Computed values

ordered W0.5Mo0.5Se2 (space group P-6m2) (uniaxial [0001] strain of -2.25%) was studied in DFT (LDA), where its energy relative to the unstrained cell equals 2.236 meV/atom and its uniaxial stress, positive in tension equals -1.514 GPa.
Within DFT-r2SCAN, W2MoGe3Si3 (space group I4mm) (+2% equibiaxial strain in (001)) is found to have an energy relative to the unstrained cell of 15.75 meV/atom and a mean in-plane stress, positive in tension of 8.689 GPa.
Within PET-MAD-S 1.6 (machine-learned potential), ordered W0.8Mo0.2 (space group Fmmm) (-1.5% equibiaxial strain in (100)) is found to have an energy relative to the unstrained cell of 9.829 meV/atom and a mean in-plane stress, positive in tension of -6.754 GPa.
Within DFT-PBEsol, ZnHfF6 (space group Fm-3m) (-3.6% equibiaxial strain in (110)) is found to have an energy relative to the unstrained cell of 18.80 meV/atom and a mean in-plane stress, positive in tension of -5.563 GPa.
μ-Nb7Co6 ((0001)-plane biaxial strain: +1.5%, cell clamped out of plane) was studied in PET-OMat-S (machine-learned potential), where its energy relative to the unstrained cell equals 8.270 meV/atom and its mean in-plane stress, positive in tension equals 5.975 GPa.
Within rigid-ion Morse (force field), cuprite (Cu2O) (-1.2% equibiaxial strain in (001)) is found to have an energy relative to the unstrained cell of -0.285 meV/atom and a mean in-plane stress, positive in tension of 0.283 GPa.
Within PBE+D3(BJ), AlCl3 (space group C2/m) (-1% biaxial strain in the (001) plane) is found to have an energy relative to the unstrained cell of 1.729 meV/atom and a mean in-plane stress, positive in tension of -1.007 GPa.
Within DFT-PBE, CdZn3Se4 (space group Pmm2) (+3.6% biaxial strain in the (100) plane) (remark: doubtful) is found to have an energy relative to the unstrained cell of 18.98 meV/atom.